When Mo(CO)6 adsorbed on a full inhibitor layer of (dimethylamino)trimethylsilane (bound by SiMe3(NMe2) + H* → SiC3H9* + C2H7N; 2.8 per nm²) on non-crystalline SiO₂ with 4.1 surface OH groups per square nanometer (1.45 nm² periodic slab model) is calculated with transition-state theory on optB88-vdW//r2SCAN+rVV10 (remark: not checked against measurements; one patch of a glass that a learned potential made; the slab has a lower form; with estimated vibrations), the Arrhenius activation energy of molecular desorption (250 °C) is 0.62 eV, the log10 of the rate constant of molecular desorption in s⁻¹ (150 °C) is 9.0, the log10 of the rate constant of molecular desorption in s⁻¹ (250 °C) is 10.5 and the log10 of the rate constant of molecular desorption in s⁻¹ (350 °C) is 11.4.

When C6H6 adsorbed on amorphous Si3N4 with 4.3 NH2 and 4.3 NH per nm² (1.16 nm² cell) is calculated with transition-state theory on optB88-vdW//r2SCAN+rVV10 (remark: not checked against measurements; one patch of a glass that a learned potential made; the slab has a lower form), the Arrhenius activation energy of molecular desorption (250 °C) is 0.49 eV, the log10 of the rate constant of molecular desorption in s⁻¹ (150 °C) is 9.1, the log10 of the rate constant of molecular desorption in s⁻¹ (250 °C) is 10.2, the log10 of the rate constant of molecular desorption in s⁻¹ (350 °C) is 11.0 and the log10 of the rate constant of molecular desorption in s⁻¹ (450 °C) is 11.5.

When methoxo(methyl)bis(methylcyclopentadienyl)hafnium adsorbed on hydroxylated monoclinic ZrO₂ (-111) surface with a bridging OH density of 4.5 nm⁻² (1.33 nm² periodic slab model) is calculated with transition-state theory on HSE06-D3(BJ)//r2SCAN+rVV10 (remark: not checked against measurements; includes a rearrangement of the surface), the Arrhenius activation energy of molecular desorption (250 °C) is 1.78 eV, the log10 of the rate constant of molecular desorption in s⁻¹ (150 °C) is 0.4, the log10 of the rate constant of molecular desorption in s⁻¹ (250 °C) is 4.5, the log10 of the rate constant of molecular desorption in s⁻¹ (350 °C) is 7.2 and the log10 of the rate constant of molecular desorption in s⁻¹ (450 °C) is 9.1.

We ran transition-state theory on optB88-vdW//r2SCAN+rVV10 on (ethylcyclopentadienyl)(pyrrolyl)ruthenium adsorbed on a full inhibitor layer of (dimethylamino)trimethylsilane (bound by SiMe3(NMe2) → SiC5H14N* + ½ H2; 1.9 per nm²) on bare Ru(0001) (1.57 nm² cell) (remark: not checked against measurements; with estimated vibrations) and found that its Arrhenius activation energy of molecular desorption (250 °C) is 0.72 eV, its log10 of the rate constant of molecular desorption in s⁻¹ (150 °C) is 9.4, its log10 of the rate constant of molecular desorption in s⁻¹ (250 °C) is 11.0 and its log10 of the rate constant of molecular desorption in s⁻¹ (350 °C) is 12.1.

When SiH2I2 adsorbed on a full inhibitor layer of aniline (bound by aniline → C6H6N* + ½ H2; 2.0 per nm²) on bare W(110) slab (1.48 nm² periodic slab model) is calculated with transition-state theory on rev-vdW-DF2//r2SCAN+rVV10 (remark: not checked against measurements; with estimated vibrations), the Arrhenius activation energy of molecular desorption (400 °C) is 2.83 eV, the log10 of the rate constant of molecular desorption in s⁻¹ (250 °C) is -10.0, the log10 of the rate constant of molecular desorption in s⁻¹ (400 °C) is -3.9 and the log10 of the rate constant of molecular desorption in s⁻¹ (550 °C) is 0.0.

We ran transition-state theory on rev-vdW-DF2//r2SCAN+rVV10 on (dimethylamino)trimethylsilane adsorbed on clean TiN(100) (1.16 nm² periodic slab model) (remark: not checked against measurements) and found that its Arrhenius activation energy of molecular desorption (250 °C) is 0.88 eV, its log10 of the rate constant of molecular desorption in s⁻¹ (150 °C) is 8.9, its log10 of the rate constant of molecular desorption in s⁻¹ (250 °C) is 10.9, its log10 of the rate constant of molecular desorption in s⁻¹ (350 °C) is 12.2 and its log10 of the rate constant of molecular desorption in s⁻¹ (450 °C) is 13.2.

We ran transition-state theory on HSE06-D3(BJ)//r2SCAN+rVV10 on bis(ethylcyclopentadienyl)ruthenium adsorbed on a full inhibitor layer of bis(dimethylamino)dimethylsilane (bound by SiMe2(NMe2)2 + H* → SiC4H12N* + C2H7N; 2.0 per nm²) on non-crystalline TiO₂ with 4.1 surface OH groups per square nanometer (1.46 nm² periodic slab model) (remark: not checked against measurements; one patch of a glass that a learned potential made; with estimated vibrations) and found that its Arrhenius activation energy of molecular desorption (250 °C) is 0.78 eV, its log10 of the rate constant of molecular desorption in s⁻¹ (150 °C) is 8.9, its log10 of the rate constant of molecular desorption in s⁻¹ (250 °C) is 10.7 and its log10 of the rate constant of molecular desorption in s⁻¹ (350 °C) is 11.9.

We ran transition-state theory on HSE06-D3(BJ)//r2SCAN+rVV10 on tetrakis(tert-butoxo)hafnium adsorbed on a full inhibitor layer of acetic acid (bound by AcOH + OH* → C2H3O2* + H2O; 6.7 per nm²), less one molecule per cell, on amorphous HfO2 with 6.7 OH per nm² (1.19 nm² cell) (remark: not checked against measurements; crowded by its periodic images; one patch of a glass that a learned potential made; with estimated vibrations) and found that its Arrhenius activation energy of molecular desorption (250 °C) is 1.06 eV, its log10 of the rate constant of molecular desorption in s⁻¹ (150 °C) is 9.6 and its log10 of the rate constant of molecular desorption in s⁻¹ (250 °C) is 12.1.

When tetrakis(dimethylamido)hafnium adsorbed on a full inhibitor layer of aniline (bound by aniline → C6H6N* + ½ H2; 2.6 per nm²) on bare Mo(110) slab (1.54 nm² periodic slab model) is calculated with transition-state theory on rev-vdW-DF2//r2SCAN+rVV10 (remark: not checked against measurements; with estimated vibrations), the Arrhenius activation energy of molecular desorption (250 °C) is 0.64 eV, the log10 of the rate constant of molecular desorption in s⁻¹ (150 °C) is 11.4 and the log10 of the rate constant of molecular desorption in s⁻¹ (250 °C) is 12.9.

When tetrakis(tert-butoxo)hafnium adsorbed on amorphous MoO₃ with 4.1 × 10¹⁴ OH/cm² (model of Mo native oxide) (1.46 nm² periodic slab model) is calculated with transition-state theory on optB88-vdW//r2SCAN+rVV10 (remark: not checked against measurements; one patch of a glass that a learned potential made), the Arrhenius activation energy of molecular desorption (250 °C) is 1.42 eV, the log10 of the rate constant of molecular desorption in s⁻¹ (150 °C) is 6.1, the log10 of the rate constant of molecular desorption in s⁻¹ (250 °C) is 9.4, the log10 of the rate constant of molecular desorption in s⁻¹ (350 °C) is 11.6 and the log10 of the rate constant of molecular desorption in s⁻¹ (450 °C) is 13.1.

When MoOCl4 adsorbed on native oxide of tungsten, modeled as amorphous WO₃ with 4.1 OH per nm² (1.46 nm² periodic slab model) is calculated with transition-state theory on rev-vdW-DF2//r2SCAN+rVV10 (remark: not checked against measurements; one patch of a glass that a learned potential made), the Arrhenius activation energy of molecular desorption (250 °C) is 0.68 eV, the log10 of the rate constant of molecular desorption in s⁻¹ (150 °C) is 8.9, the log10 of the rate constant of molecular desorption in s⁻¹ (250 °C) is 10.5, the log10 of the rate constant of molecular desorption in s⁻¹ (350 °C) is 11.5 and the log10 of the rate constant of molecular desorption in s⁻¹ (450 °C) is 12.2.

When PH3 adsorbed on Cl-capped silicon (100)-(2×1) surface, one Cl on each atom of the dimers (1.18 nm² periodic slab model) is calculated with transition-state theory on optB88-vdW//r2SCAN+rVV10 (remark: not checked against measurements), the Arrhenius activation energy of molecular desorption (250 °C) is 0.08 eV, the log10 of the rate constant of molecular desorption in s⁻¹ (150 °C) is 12.3, the log10 of the rate constant of molecular desorption in s⁻¹ (250 °C) is 12.5, the log10 of the rate constant of molecular desorption in s⁻¹ (350 °C) is 12.6 and the log10 of the rate constant of molecular desorption in s⁻¹ (450 °C) is 12.7.